Within HSE06 hybrid DFT, Mo2TaTe6 [P-6m2] is found to have a near-Fermi-level density of states (DOS, window half-width ≈ 0.2 eV) of 0.201 states/eV per atom.
Within SOGGA, AlAuCu2 [P4/mmm] is found to have a near-Fermi-level density of states (DOS, window half-width ≈ 0.2 eV) of 0.317 states/eV per atom, a mean Fermi speed of 9.290 10⁵ m/s, an elastic stiffness c11 of 150.3 GPa, an elastic stiffness c12 of 158.1 GPa, an elastic stiffness c13 of 152.8 GPa and an elastic stiffness c33 of 207.1 GPa.
Within r2SCAN meta-GGA, Hf3ScC2S2 [P3m1] is found to have a near-Fermi-level density of states (DOS, window half-width ≈ 0.2 eV) of 0.310 states/eV per atom.
Ni3CrS4 [P-43m] was studied in TASK, where its near-Fermi-level density of states (DOS, window half-width ≈ 0.2 eV) equals 1.085 states/eV per atom.
Within BEEF-vdW, CuWBa2O6 [I4/mmm] ((001)-plane biaxial strain: -1%) is found to have a near-Fermi-level density of states (DOS, window half-width ≈ 0.2 eV) of 0.068 states/eV per atom, a spin polarisation of the electronic states near the Fermi level of 18.74 % and a largest atomic spin magnetic moment of 0.602 μ_B.
InSc2S [R3m] was studied in mBEEF, where its near-Fermi-level density of states (DOS, window half-width ≈ 0.2 eV) equals 0.540 states/eV per atom and its mean Fermi speed equals 3.697 10⁵ m/s.
Within BEEF-vdW, Cu4AgPt2 [R3m] is found to have a near-Fermi-level density of states (DOS, window half-width ≈ 0.2 eV) of 0.340 states/eV per atom.
Nb2GeSe2 [R-3m] was studied in DFT-LDA, where its near-Fermi-level density of states (DOS, window half-width ≈ 0.2 eV) equals 0.552 states/eV per atom.
WMoIrCu [Pmm2] (+2% uniaxial strain along [010]) was studied in WC, where its near-Fermi-level density of states (DOS, window half-width ≈ 0.2 eV) equals 0.687 states/eV per atom and its mean Fermi speed equals 4.030 10⁵ m/s.
Nb3TiGe2Sn2 [P3m1] was studied in DFT-LDA, where its near-Fermi-level density of states (DOS, window half-width ≈ 0.2 eV) equals 0.483 states/eV per atom.
Within HSE06 hybrid DFT, PdPt5Mo4 [P4/mmm] is found to have a near-Fermi-level density of states (DOS, window half-width ≈ 0.2 eV) of 0.589 states/eV per atom.
Ir6Ru2Cr [C2/m] ((001)-plane biaxial strain: +1.6%) was studied in DFT (PBEsol), where its near-Fermi-level density of states (DOS, window half-width ≈ 0.2 eV) equals 0.929 states/eV per atom, its strain energy equals 15.46 meV/atom and its mean biaxial stress (tension positive) equals 10.78 GPa.
CuAgSrBaO4 [Pmmm] (under +1.2% shear between [100] and [001]) was studied in r2SCAN meta-GGA, where its near-Fermi-level density of states (DOS, window half-width ≈ 0.2 eV) equals 0.158 states/eV per atom, its strain energy equals 0.269 meV/atom and its τ equals 0.489 GPa.
Ru4ZrMg2Ge [P4/mmm] was studied in DFT (PBEsol), where its near-Fermi-level density of states (DOS, window half-width ≈ 0.2 eV) equals 0.956 states/eV per atom, its polycrystalline shear modulus in the Voigt-Reuss-Hill approximation equals 77.78 GPa, its VRH Young's modulus equals 203.9 GPa, its elastic stiffness c11 equals 284.0 GPa, its elastic stiffness c12 equals 109.2 GPa and its elastic stiffness c13 equals 141.9 GPa.
Sn2Cd3Se2Te3 [Imm2] (on the lattice of Sn2Ge3Se2Te3) was studied in r2SCAN meta-GGA, where its near-Fermi-level density of states (DOS, window half-width ≈ 0.2 eV) equals 0.160 states/eV per atom.
Co3Ru2Mn [C2/m] was studied in DFT (PBEsol) (remark: doubtful), where its near-Fermi-level density of states (DOS, window half-width ≈ 0.2 eV) equals 1.417 states/eV per atom, its spin polarisation of the electronic states near the Fermi level equals 0.13 % and its largest atomic spin magnetic moment equals 0.949 μ_B.